Bi4As2TeSe3 (Cm, #8) by r2SCAN meta-GGA => Te-site bond distance averaged over the first neighbor shell 2.891 Å
RbNa2Sc3Te6 (Cm) by HSE06 hybrid DFT => Te-site bond distance averaged over the first neighbor shell 3.061 Å
BaSiTe3 (C2/m, #12) by HSE06 hybrid DFT => Te-site bond distance averaged over the first neighbor shell 2.502 Å
monoclinic As2Te3 by r2SCAN+D3(BJ) => Te-site bond distance averaged over the first neighbor shell 2.784 Å
ZrTe2 (P2_1/m, #11) by r2SCAN meta-GGA => Te-site bond distance averaged over the first neighbor shell 3.000 Å
Mg2Te3O (P2_1, #4) by r2SCAN meta-GGA => Te-site bond distance averaged over the first neighbor shell 2.798 Å
CsRbH2Te2 (Pm, #6) by r2SCAN meta-GGA => Te-site bond distance averaged over the first neighbor shell 1.668 Å
Bi3SbO2Te4 (Cm, #8) by r2SCAN meta-GGA => Te-site bond distance averaged over the first neighbor shell 3.327 Å